First-principles data

zinc-blende SiGe (F-43m), P on Si's site next to a vacancy of Si, an ordered alloy
functional: hybrid DFT (HSE06)
remark: P_Si–v_Si(+1) can rearrange into a lower defect; P_Si–v_Si can rearrange into a lower defect; at or just beyond a band edge in HSE06
transition level above valence band (+2/+1): -0.08 eV
transition level below conduction band (+2/+1): 1.18 eV

LaAl3O6 (C2/c), (10-1) surface, ending in Al over 2 O, from the bulk band edges
functional: hybrid DFT (HSE06)
electron affinity: 2.06 eV